KZrSnF7 (Pmna) by r²SCAN => Eg (r2SCAN, no SOC) 4.35 eV
C13H8Cu2N2O5 (C2/c) by r²SCAN => Eg (r2SCAN, no SOC) 2.35 eV
CaSiN2 (I-42d) by r²SCAN => Eg (r2SCAN, no SOC) 4.50 eV [observed: CaSiN2 (orthorhombic, Pbca): optical gap 4.16 eV (powder, diffuse reflection spectrum)]
Mo2InO7F (P2/c) by r²SCAN => Eg (r2SCAN, no SOC) 2.85 eV